Calculated properties

Q: What does HSE06 give for the V_O⁰ defect (site 2 of 3) in Cr₃Mn₃O₈ (chromium manganese oxide) [No. 12] (28-atom cell) (remark: not the ground state)?
A: The calculated width of the largest electronic gap close to E_F is 1.361 eV, the calculated ε(lowest unoccupied) − ε(highest occupied) is 1.361 eV, the net spin magnetisation per cell is 46 μ_B and the max. atomic spin moment m_s is 4.329 μ_B.

Task: estimate the r2SCAN result for CaCdO₂ (calcium cadmium oxide) [No. 123].
Answer: lattice parameter a 4.281 angstrom, unit-cell parameter c 3.166 angstrom, calculated density 5.281 g/cm3, average nearest-neighbor distance 2.271 angstrom and average nearest-neighbor distance around Cd (CN = 4) 2.140 angstrom

Q: What does HISS give for the Pd_Ir defect in IrAl₃ intermetallic [No. 194] (25% Pd)?
A: The DOS near E_F (about ±0.4 eV) is 0.177 states/eV per atom.

Task: estimate the PBEsol result for K₂CoSnO₄ (potassium cobalt tin oxide) [No. 82] (remark: doubtful: two programs disagree under PBEsol).
Answer: DOS near E_F (about ±0.4 eV) 0.216 states/eV per atom

Task: estimate the PBEsol result for VCrFe intermetallic [No. 129].
Answer: lattice parameter a 2.852 angstrom, unit-cell parameter c 8.469 angstrom, calculated density 7.654 g/cm3, average nearest-neighbor distance 2.428 angstrom and min. internuclear distance 2.428 angstrom

Q: What does HLE16 give for the Ag_Pb defect (site 5 of 6) in Pb₆S₂Se₃Te [No. 6] (1 in 12)?
A: The calculated width of the largest electronic gap close to E_F is 1.536 eV and the calculated ε(lowest unoccupied) − ε(highest occupied) is 0.000 eV.

Q: What does PBEsol give for Sc₂PdCuAl₄ intermetallic [No. 38]?
A: The DOS near E_F (about ±0.4 eV) is 0.370 states/eV per atom.

Task: estimate the HSE06 result for the (112̄0) face of ordered AlAs₀.₆Sb₀.₄ [No. 160] (4.1 Å film).
Answer: surface formation energy 0.5 J m-2